Simulation summary

Crystal & System & Theory & Remark & Rice-Wang change in cleavage work per impurity atom (negative when embrittling), impurity left in place on cleavage [eV] \\
\hline
N at the fcc Cu Σ13 (431)[$\bar{1}$11] symmetric tilt boundary & one solute atom per 0.98 nm² & RPBE & only its sign in r2SCAN was checked against measurements & -0.20 \\
bcc Mo Σ19 (116)[1$\bar{1}$0] symmetric tilt grain boundary containing C & one solute atom per 0.61 nm² & RPBE & only its sign in r2SCAN was checked against measurements & 0.05 \\
Ge at the hcp Ru Σ7 (21$\bar{3}$0)[0001] symmetric tilt GB & one solute atom per 0.61 nm² & DFT (PBEsol) & only its sign in r2SCAN was checked against measurements; the host has moments that may be an artifact & -1.03 \\